Computed values

r²SCAN+rVV10 predicts that a rutile cell of 8 TiO<sub>2</sub> formula units with 2 Ti replaced with Al and 1 O atom removed (lowest-energy config. found, (101) film, ε<sub>biaxial</sub> = +2%, SG P1, ideal rutile a, b, c axes) (remark: this method missed its lab check; the cell is polar, so this may be a frozen ferroelectric's response; r2SCAN+rVV10 missed a lab check of how strain shifts anatase's soft mode; undoped rutile TiO2 comes out much too soft) has a soft TO mode frequency for E ∥ a of 250 cm⁻¹, a soft-mode frequency along the b axis of 253 cm⁻¹, a soft-mode frequency along the c axis of 131 cm⁻¹, a relative contribution of the soft mode to the lattice dielectric constant along a of 0.11, a fractional soft-mode contribution to ε<sub>ion</sub> along b of 0.24 and a fractional soft-mode contribution to ε<sub>ion</sub> along c of 0.58. DFT-LDA predicts that rutile-type TiO<sub>2</sub> ((001) epilayer with +2% strain along both in-plane directions, space group I-4, axes as in undistorted rutile, ordered a ≤ b) (remark: the same calculation in r2SCAN+rVV10 missed its lab check; its symmetry isn't settled; r2SCAN+rVV10 missed a lab check of how strain shifts anatase's soft mode; undoped rutile TiO2 comes out much too soft) has a soft TO mode frequency for E ∥ a of 108 cm⁻¹, a soft-mode frequency along the b axis of 108 cm⁻¹, a soft-mode frequency along the c axis of 110 cm⁻¹, a relative contribution of the soft mode to the lattice dielectric constant along a of 0.31, a fractional soft-mode contribution to ε<sub>ion</sub> along b of 0.31 and a fractional soft-mode contribution to ε<sub>ion</sub> along c of 0.99. DFT (PBEsol) predicts that (Gd, Ta) co-doped anatase TiO<sub>2</sub> (1 Gd_Ti + 1 Ta_Ti in 8 f.u.) (lowest-energy config. found, stress σ = 0, s.g. P1, ideal anatase axes a ≤ b) (remark: the same calculation in r2SCAN+rVV10 missed its lab check; the cell is polar, so this may be a frozen ferroelectric's response) has a soft TO mode frequency for E ∥ a of 126 cm⁻¹, a soft-mode frequency along the b axis of 233 cm⁻¹, a soft-mode frequency along the c axis of 261 cm⁻¹, a relative contribution of the soft mode to the lattice dielectric constant along a of 0.15, a fractional soft-mode contribution to ε<sub>ion</sub> along b of 0.17 and a fractional soft-mode contribution to ε<sub>ion</sub> along c of 0.14. DFT (PBEsol) predicts that PbTiO<sub>3</sub> perovskite ((001) film, -2% epitaxial strain, P4mm structure, pseudocubic cell with a ≤ b) (remark: the same calculation in r2SCAN+rVV10 missed its lab check; the cell is polar, so this may be a frozen ferroelectric's response; r2SCAN+rVV10 missed a lab check of how strain shifts anatase's soft mode) has a soft TO mode frequency for E ∥ a of 78 cm⁻¹, a soft-mode frequency along the b axis of 78 cm⁻¹, a soft-mode frequency along the c axis of 142 cm⁻¹, a relative contribution of the soft mode to the lattice dielectric constant along a of 0.70, a fractional soft-mode contribution to ε<sub>ion</sub> along b of 0.70 and a fractional soft-mode contribution to ε<sub>ion</sub> along c of 0.59. DFT-LDA gives the layered Ruddlesden-Popper perovskite Ca<sub>3</sub>Hf<sub>2</sub>O<sub>7</sub> ((001) film at -2% biaxial strain, space group Cmc21, the ideal Ruddlesden-Popper cell's axes a ≤ b) (remark: the same calculation in r2SCAN+rVV10 missed its lab check; r2SCAN+rVV10 missed a lab check of how strain shifts anatase's soft mode) a soft TO mode frequency for E ∥ a of 88 cm⁻¹, a soft-mode frequency along the b axis of 88 cm⁻¹, a soft-mode frequency along the c axis of 75 cm⁻¹, a relative contribution of the soft mode to the lattice dielectric constant along a of 0.17, a fractional soft-mode contribution to ε<sub>ion</sub> along b of 0.17 and a fractional soft-mode contribution to ε<sub>ion</sub> along c of 0.29. DFT-LDA gives perovskite BaTiO<sub>3</sub> with 2 Ti replaced by Zr in a supercell of 8 formula units (one fully relaxed SQS supercell, Cm symmetry, a<sub>pc</sub> ≤ b<sub>pc</sub> ≤ c<sub>pc</sub>) (remark: the same calculation in r2SCAN+rVV10 missed its lab check; the cell is polar, so this may be a frozen ferroelectric's response) a soft TO mode frequency for E ∥ a of 145 cm⁻¹, a soft-mode frequency along the b axis of 145 cm⁻¹, a soft-mode frequency along the c axis of 162 cm⁻¹, a relative contribution of the soft mode to the lattice dielectric constant along a of 0.16, a fractional soft-mode contribution to ε<sub>ion</sub> along b of 0.16 and a fractional soft-mode contribution to ε<sub>ion</sub> along c of 0.18. DFT-LDA gives SrHfO<sub>3</sub> perovskite ((001)-oriented film under +3% biaxial strain, Pnma phase, pseudocubic axes with a ≤ b) (remark: the same calculation in r2SCAN+rVV10 missed its lab check; r2SCAN+rVV10 missed a lab check of how strain shifts anatase's soft mode) a soft TO mode frequency for E ∥ a of 103 cm⁻¹, a soft-mode frequency along the b axis of 103 cm⁻¹, a soft-mode frequency along the c axis of 116 cm⁻¹, a relative contribution of the soft mode to the lattice dielectric constant along a of 0.41, a fractional soft-mode contribution to ε<sub>ion</sub> along b of 0.41 and a fractional soft-mode contribution to ε<sub>ion</sub> along c of 0.35. DFT-LDA predicts that a perovskite cell of 4 SrTiO<sub>3</sub> units with co-substitution of 1 Sr by La and 1 Ti by Al (lowest-energy ordering found, film strained -2% biaxially in the (001) plane, symmetry P2, pseudocubic axes chosen so that a ≤ b) (remark: the same calculation in r2SCAN+rVV10 missed its lab check; for one orientation of the dopants; r2SCAN+rVV10 missed a lab check of how strain shifts anatase's soft mode; omits the quantum motion that keeps real SrTiO3 non-polar) has a soft TO mode frequency for E ∥ a of 187 cm⁻¹, a soft-mode frequency along the b axis of 154 cm⁻¹, a soft-mode frequency along the c axis of 153 cm⁻¹, a relative contribution of the soft mode to the lattice dielectric constant along a of 0.39, a fractional soft-mode contribution to ε<sub>ion</sub> along b of 0.23 and a fractional soft-mode contribution to ε<sub>ion</sub> along c of 0.60. DFT-LDA gives a rutile cell of 8 TiO<sub>2</sub> formula units with 2 Ti replaced with Al and 1 O atom removed ((110) film with 50% of its lattice mismatch to IrO<sub>2</sub> taken up as strain, most stable arrangement identified, monoclinic Cm, axes as in ideal rutile, taking a ≤ b) (remark: the same calculation in r2SCAN+rVV10 missed its lab check; r2SCAN+rVV10 missed a lab check of how strain shifts anatase's soft mode; undoped rutile TiO2 comes out much too soft) a soft TO mode frequency for E ∥ a of 259 cm⁻¹, a soft-mode frequency along the b axis of 259 cm⁻¹, a soft-mode frequency along the c axis of 119 cm⁻¹, a relative contribution of the soft mode to the lattice dielectric constant along a of 0.21, a fractional soft-mode contribution to ε<sub>ion</sub> along b of 0.21 and a fractional soft-mode contribution to ε<sub>ion</sub> along c of 0.71. DFT-LDA gives a rutile cell of 8 TiO<sub>2</sub> formula units with 2 Ti replaced with Al and 1 O atom removed (lowest arrangement found, (100) film clamped to the lattice of RuO2, space group Cm, the ideal rutile cell's axes) (remark: the same calculation in r2SCAN+rVV10 missed its lab check; functionals give different space groups; the cell is polar, so this may be a frozen ferroelectric's response; r2SCAN+rVV10 missed a lab check of how strain shifts anatase's soft mode; undoped rutile TiO2 comes out much too soft) a soft TO mode frequency for E ∥ a of 251 cm⁻¹, a soft-mode frequency along the b axis of 167 cm⁻¹, a soft-mode frequency along the c axis of 129 cm⁻¹, a relative contribution of the soft mode to the lattice dielectric constant along a of 0.17, a fractional soft-mode contribution to ε<sub>ion</sub> along b of 0.10 and a fractional soft-mode contribution to ε<sub>ion</sub> along c of 0.34. DFT (PBEsol) predicts that perovskite SrHfO3 with 1 Ga for Hf and 1 interstitial H in 8 formula units (lowest arrangement found, stress-free, space group P1, pseudocubic axes a ≤ b ≤ c) (remark: the same calculation in r2SCAN+rVV10 missed its lab check) has a soft TO mode frequency for E ∥ a of 208 cm⁻¹, a soft-mode frequency along the b axis of 196 cm⁻¹, a soft-mode frequency along the c axis of 183 cm⁻¹, a relative contribution of the soft mode to the lattice dielectric constant along a of 0.10, a fractional soft-mode contribution to ε<sub>ion</sub> along b of 0.09 and a fractional soft-mode contribution to ε<sub>ion</sub> along c of 0.13. DFT-LDA gives rs-MgO (16-f.u. supercell, 6 Mg replaced with Be) (stress-free P1 cell, most stable ordering found, pseudocubic frame with a ≤ b ≤ c) (remark: the same calculation in r2SCAN+rVV10 missed its lab check; the rock-salt cell is probably only metastable; the rock-salt cell is far from its ideal form) a soft TO mode frequency for E ∥ a of 443 cm⁻¹, a soft-mode frequency along the b axis of 638 cm⁻¹, a soft-mode frequency along the c axis of 177 cm⁻¹, a relative contribution of the soft mode to the lattice dielectric constant along a of 0.05, a fractional soft-mode contribution to ε<sub>ion</sub> along b of 0.10 and a fractional soft-mode contribution to ε<sub>ion</sub> along c of 0.18. DFT-LDA gives LaYO<sub>3</sub> perovskite (orthorhombic Pnma, fully relaxed, pseudocubic setting with a ≤ b ≤ c) (remark: the same calculation in r2SCAN+rVV10 missed its lab check) a soft TO mode frequency for E ∥ a of 137 cm⁻¹, a soft-mode frequency along the b axis of 137 cm⁻¹, a soft-mode frequency along the c axis of 68 cm⁻¹, a relative contribution of the soft mode to the lattice dielectric constant along a of 0.28, a fractional soft-mode contribution to ε<sub>ion</sub> along b of 0.28 and a fractional soft-mode contribution to ε<sub>ion</sub> along c of 0.81. DFT (PBEsol) predicts that CaTiO<sub>3</sub> perovskite ((110) film clamped to the lattice of SrRuO3, space group Pna21, pseudocubic axes a ≤ b) (remark: the same calculation in r2SCAN+rVV10 missed its lab check; the cell is polar, so this may be a frozen ferroelectric's response; r2SCAN+rVV10 missed a lab check of how strain shifts anatase's soft mode) has a soft TO mode frequency for E ∥ a of 107 cm⁻¹, a soft-mode frequency along the b axis of 107 cm⁻¹, a soft-mode frequency along the c axis of 94 cm⁻¹, a relative contribution of the soft mode to the lattice dielectric constant along a of 0.43, a fractional soft-mode contribution to ε<sub>ion</sub> along b of 0.43 and a fractional soft-mode contribution to ε<sub>ion</sub> along c of 0.18. DFT-LDA gives rutile TiO2 with 2 La for Ti and 1 O vacancy in 8 formula units (lowest arrangement found, (110) film at +2% biaxial strain, space group P1, the ideal rutile cell's axes a ≤ b) (remark: the same calculation in r2SCAN+rVV10 missed its lab check; the rutile cell is partly reconstructed; for one orientation of the dopants; r2SCAN+rVV10 missed a lab check of how strain shifts anatase's soft mode; undoped rutile TiO2 comes out much too soft) a soft TO mode frequency for E ∥ a of 183 cm⁻¹, a soft-mode frequency along the b axis of 210 cm⁻¹, a soft-mode frequency along the c axis of 210 cm⁻¹, a relative contribution of the soft mode to the lattice dielectric constant along a of 0.12, a fractional soft-mode contribution to ε<sub>ion</sub> along b of 0.16 and a fractional soft-mode contribution to ε<sub>ion</sub> along c of 0.14. DFT-LDA gives SrTiO<sub>3</sub> perovskite ((111) film clamped to the lattice of SrMoO3, space group P1, pseudocubic axes a ≤ b ≤ c) (remark: the same calculation in r2SCAN+rVV10 missed its lab check; functionals give different space groups; the cell is polar, so this may be a frozen ferroelectric's response; r2SCAN+rVV10 missed a lab check of how strain shifts anatase's soft mode; omits the quantum motion that keeps real SrTiO3 non-polar) a soft TO mode frequency for E ∥ a of 48 cm⁻¹, a soft-mode frequency along the b axis of 37 cm⁻¹, a soft-mode frequency along the c axis of 37 cm⁻¹, a relative contribution of the soft mode to the lattice dielectric constant along a of 0.34, a fractional soft-mode contribution to ε<sub>ion</sub> along b of 0.73 and a fractional soft-mode contribution to ε<sub>ion</sub> along c of 0.52.